DFT results

Task: estimate the MACE-MPA-0+D3(BJ) (machine-learned potential) result for rhombohedral Al1 Bi1 La1 O6 Sc1 (space group R3, rhombohedral).
Answer: enthalpy of formation -3.06 eV/atom

Measurements on Ge (Fd-3m) find a work function of 4.8 eV (single crystal, (111) face, photoelectric).
Q: What does DFT (PBE) give for the (111) surface of simple cubic germanium (d_slab = 7.7 Å)?
A: The work function Φ is 4.50 eV.

Task: estimate the r2SCAN meta-GGA result for orthorhombic B4 Co1 Lu2 Ru5 (space group Cmmm, orthorhombic).
Answer: density of states N(E) averaged over approximately E_F ± 0.4 eV 0.604 states/eV per atom and enthalpy of mixing ΔH_mix from the P6/mmm end members LuCo₃B₂ and LuRu₃B₂ 11.25 meV atom⁻¹

Task: estimate the DFT (PBEsol) result for a (001)-oriented film of gadolinium monoantimonide (film thickness ~9 Å).
Answer: work function Φ 4.00 eV

Q: What does DFT (PBEsol) give for the (010) surface of Au2O3 (space group Fdd2) (6.5 Å film) (remark: doubtful: the gap is so narrow that the bands may be crossed or inverted)?
A: The theoretical min. direct gap is 0.111 eV.

Task: estimate the DFT (PBEsol) result for L10 MnGa (remark: doubtful: it includes the strain energy of another functional's geometry).
Answer: enthalpy of formation -0.13 eV/atom

Task: estimate the DFT (PBE) result for the (110) surface of Fe2CoNi (space group P4/mmm) (5.4 Å film).
Answer: magnetization M 1.97 μB/atom

Q: What does r2SCAN meta-GGA give for monoclinic ordered Cd₀.₂₅Zn₀.₇₅Se₀.₂₅S₀.₂₅Te₀.₅ (space group Cm, monoclinic)?
A: The volume per atom is 26.2 Å3/atom.

Task: estimate the DFT (PBEsol) result for a (110)-oriented film of Ni1 Pt1 (thickness ≈ 8 Å, indexed as {100} in the underlying cubic cell, Al substituted for the outermost Pt).
Answer: mean nearest-neighbor separation 2.494 angstrom, thickness excluding van der Waals radii 5.431 angstrom and nearest-neighbour distance from a substitution site to the rest of the slab 2.499 angstrom

Q: What does r2SCAN+rVV10 give for monoclinic Pt1 S2 Se2 Sn1 (space group C2/m, monoclinic) (remark: doubtful)?
A: The conduction-band effective mass is 0.43 m_e.

Measurements on SiO2 (amorphous) find an ionisation energy of 9.4 eV.
Q: What does AM05 give for the (001) surface of moganite (SiO2) (space group C2/c) (10.3 Å film)?
A: The IP is 6.65 eV.

Task: estimate the MACE-MPA-0+D3(BJ) (machine-learned potential) result for 1T-SnSSe.
Answer: volume per atom 24.0 Å3/atom

Q: What does DFT (PBE) give for Ti2GaSi (space group Pmc21)?
A: The volume per atom is 15.9 Å3/atom.

Task: estimate the DFT (PBEsol) result for a neutral Lu vacancy in fluorite-type LuH2 (space group Fm-3m) (24-atom cell, Lu-rich).
Answer: defect formation enthalpy ΔH_f 3.71 eV

Q: What does DFT (PBEsol) give for a Pb_{As} center (8-fold site) in tetragonal As3 Hf2 Si1 (space group P4̄m2, tetragonal) (substituted fraction x = 1/12)?
A: The density of states N(E) averaged over approximately E_F ± 0.4 eV is 0.295 states/eV per atom.

Q: What does PBEsol+D3(BJ) give for In3AlGa2Se6 (space group Cm) (remark: doubtful: it relaxed to a cell whose proportions differ from the given one's by over 8%)?
A: The enthalpy of formation is -0.51 eV/atom.